{"formula": "LiZrTiTaC2S2", "sg": "R3m", "case": "(0001) surface plane", "xc": "the study of adsorption in HSE06+D4 (starting from r²SCAN's structures)", "remark": "on one of two sides that nearly tie", "adsorption energy of H by HSE06+D4 [eV]": 0.90}
{"formula": "BeTe", "sg": "F-43m", "case": "(110) surface plane, slab: large", "xc": "the study of adsorption in HSE06+D4 (starting from r²SCAN's structures)", "remark": "at this coverage", "adsorption energy of H by HSE06+D4 [eV]": 1.47}
{"formula": "Zr3TaC4", "sg": "Cmmm", "case": "(010) surface plane", "xc": "the study of adsorption in HSE06+D4 (starting from r²SCAN's structures)", "adsorption energy of H by HSE06+D4 [eV]": -0.51}
{"formula": "Zr2AlSi3", "sg": "Amm2", "case": "(001) surface plane", "xc": "the study of adsorption in HSE06+D4 (starting from r²SCAN's structures)", "remark": "on one of two sides that nearly tie", "adsorption energy of H by HSE06+D4 [eV]": 0.03}
{"formula": "Y2GaVO6", "sg": "P21/c", "case": "(21-1) surface plane, slab: large", "xc": "the study of adsorption in HSE06+D4 (starting from r²SCAN's structures)", "adsorption energy of H by HSE06+D4 [eV]": -0.26}
{"formula": "Sc5Hf5C2N8", "sg": "R-3m", "case": "(01-120) surface", "xc": "the study of adsorption in HSE06+D4 (starting from r²SCAN's structures)", "adsorption energy of H by HSE06+D4 [eV]": -0.37}
{"formula": "Ti3C2N", "sg": "Immm", "case": "(010) surface plane", "xc": "the study of adsorption in HSE06+D4 (starting from r²SCAN's structures)", "adsorption energy of H by HSE06+D4 [eV]": -0.40, "adsorption energy of Cl by HSE06+D4 [eV]": -1.90, "adsorption energy of H less that of Cl by HSE06+D4 [eV]": 1.50}
{"formula": "AuHf30SbC15Br29", "sg": "Cm", "case": "(001) surface", "xc": "the study of adsorption in HSE06+D4 (starting from r²SCAN's structures)", "adsorption energy of H by HSE06+D4 [eV]": -0.60, "adsorption energy of OH by HSE06+D4 [eV]": 0.09, "adsorption energy of H less that of OH by HSE06+D4 [eV]": -0.69}
{"formula": "Sc2Hf2N3F2", "sg": "R-3m", "case": "(0001) surface", "xc": "the study of adsorption in HSE06+D4 (starting from r²SCAN's structures)", "adsorption energy of H by HSE06+D4 [eV]": 0.53}
{"formula": "MoP", "sg": "P-6m2", "case": "(10-11) surface", "xc": "the study of adsorption in HSE06+D4 (starting from r²SCAN's structures)", "adsorption energy of H by HSE06+D4 [eV]": -0.97, "adsorption energy of N by HSE06+D4 [eV]": -0.68, "adsorption energy of H less that of N by HSE06+D4 [eV]": -0.28}
{"formula": "ScNiC2", "sg": "Amm2", "case": "(111) surface plane", "xc": "the study of adsorption in HSE06+D4 (starting from r²SCAN's structures)", "adsorption energy of H by HSE06+D4 [eV]": -1.57}
{"formula": "W3Al", "sg": "Pm-3n", "case": "(211) surface plane", "xc": "the study of adsorption in HSE06+D4 (starting from r²SCAN's structures)", "adsorption energy of H by HSE06+D4 [eV]": -1.18}
{"formula": "ScHf5C6", "sg": "C2/m", "case": "(131) surface", "xc": "the study of adsorption in HSE06+D4 (starting from r²SCAN's structures)", "adsorption energy of H by HSE06+D4 [eV]": -1.36}
{"formula": "CaAl2C2", "sg": "P-3m1", "case": "(01-11) surface plane, slab: large", "xc": "the study of adsorption in HSE06+D4 (starting from r²SCAN's structures)", "adsorption energy of H by HSE06+D4 [eV]": -0.10}
{"formula": "Hf2TaMoC4", "sg": "R-3m", "case": "(01-18) surface plane", "xc": "the study of adsorption in HSE06+D4 (starting from r²SCAN's structures)", "adsorption energy of H by HSE06+D4 [eV]": -0.37, "adsorption energy of N by HSE06+D4 [eV]": -0.52, "adsorption energy of H less that of N by HSE06+D4 [eV]": 0.15}
{"formula": "Pt4GeAs7", "sg": "R3", "case": "(10-11) surface plane", "xc": "the study of adsorption in HSE06+D4 (starting from r²SCAN's structures)", "remark": "on one of two sides that nearly tie", "adsorption energy of H by HSE06+D4 [eV]": -0.53, "adsorption energy of S by HSE06+D4 [eV]": -0.31, "adsorption energy of H less that of S by HSE06+D4 [eV]": -0.22}
{"formula": "c-BP", "case": "(110) surface plane, slab: large", "xc": "the study of adsorption in HSE06+D4 (starting from r²SCAN's structures)", "adsorption energy of H by HSE06+D4 [eV]": -0.33}
{"formula": "D022 TiAl3", "sg": "I4/mmm", "case": "(112) surface plane", "xc": "the study of adsorption in HSE06+D4 (starting from r²SCAN's structures)", "adsorption energy of H by HSE06+D4 [eV]": -0.73, "adsorption energy of N by HSE06+D4 [eV]": -1.66, "adsorption energy of H less that of N by HSE06+D4 [eV]": 0.93}
{"formula": "HfSiAs", "sg": "P4/nmm", "case": "(001) surface plane", "xc": "the study of adsorption in HSE06+D4 (starting from r²SCAN's structures)", "adsorption energy of H by HSE06+D4 [eV]": -0.47, "adsorption energy of OH by HSE06+D4 [eV]": 0.12, "adsorption energy of H less that of OH by HSE06+D4 [eV]": -0.60}
{"formula": "AlTa4S8", "sg": "P63/mmc", "case": "(0001) surface plane", "xc": "the study of adsorption in HSE06+D4 (starting from r²SCAN's structures)", "adsorption energy of H by HSE06+D4 [eV]": -1.03}
{"formula": "ZrNiSi", "sg": "Pnma", "case": "(101) surface plane", "xc": "the study of adsorption in HSE06+D4 (starting from r²SCAN's structures)", "adsorption energy of H by HSE06+D4 [eV]": -1.15, "adsorption energy of N by HSE06+D4 [eV]": -1.92, "adsorption energy of H less that of N by HSE06+D4 [eV]": 0.77}
{"formula": "Ba3GeO5", "sg": "P4/ncc", "case": "(101) surface", "xc": "the study of adsorption in HSE06+D4 (starting from r²SCAN's structures)", "remark": "at this coverage", "adsorption energy of H by HSE06+D4 [eV]": -0.30}
{"formula": "W6TeI10", "sg": "R32", "case": "(01-12) surface", "xc": "the study of adsorption in HSE06+D4 (starting from r²SCAN+rVV10's structures)", "adsorption energy of H by HSE06+D4 [eV]": -0.18}
{"formula": "MnTiN2", "sg": "Pna21", "case": "(010) surface plane, slab: large", "xc": "the study of adsorption in HSE06+D4 (starting from r²SCAN's structures)", "adsorption energy of H by HSE06+D4 [eV]": -0.79}
{"formula": "Ni2Sn5", "sg": "P-3m1", "case": "(0001) surface plane", "xc": "the study of adsorption in HSE06+D4 (starting from r²SCAN's structures)", "adsorption energy of H by HSE06+D4 [eV]": -0.02}
{"formula": "Rh2SnTe", "sg": "Pmn21", "case": "(101) surface plane", "xc": "the study of adsorption in HSE06+D4 (starting from r²SCAN+rVV10's structures)", "adsorption energy of H by HSE06+D4 [eV]": -0.48}